First-principles data

| Compound | Symmetry | Method | Result |
|---|---|---|---|
| CeMnPuO6 | P42nm | r2SCAN+U | site-resolved magnetic moment (Ce) 0.08 μB; site-resolved magnetic moment (Mn) 3.39 μB; site-resolved magnetic moment (Pu) 2.77 μB |
| rhombohedral RbNi3C4O12 | R32, rhombohedral | r2SCAN+U | site-resolved magnetic moment (Ni) 1.67 μB |